Simulation summary

formula  symmetry  theory  remark  formation energy [eV per atom]
AsGaS4  I-4  LDA  doubtful: it includes the strain energy of another functional's geometry  -0.31
AlGaLa6Zn4  I4/mmm  SevenNet-l3i5 (machine-learned potential)  -  -0.37
Mg6SSe5  C2/m  PET-OMAD-S (machine-learned potential)  -  -1.30
Hg3S2Se  P6_3mc  r2SCAN  -  -0.23
CaLa2PtSr  P4/mmm  vdW-DF-cx  doubtful: it includes the strain energy of another functional's geometry  -0.36
CdO2Zn  I4_1/amd  LDA  doubtful: it includes the strain energy of another functional's geometry  -1.28
AuNbTi2  P4/mmm  PBEsol  -  -0.29
CdMgO2  P6_3/mmc  MACE-MPA-0 (machine-learned potential)  -  -1.35
K2RbSe4Ta  I-42m  r2SCAN  -  -1.29
NbWSi  Pnma  r²SCAN+SOC  -  -0.43
As3B3GaSb  Cm  PBEsol  -  0.21
InMgO6SiY  R3  PBEsol  -  -2.73